{"formula": "rock-salt YSe", "sg": "Fm-3m", "xc": "GGA-PBEsol", "ΔHf [eV per atom]": -1.86}
{"formula": "calcium sulfate", "sg": "Cmcm", "xc": "r2SCAN meta-GGA", "ΔHf [eV per atom]": -2.35, "observed": "formation enthalpy -1432.7 kJ/mol (anhydrous, 298 K)"}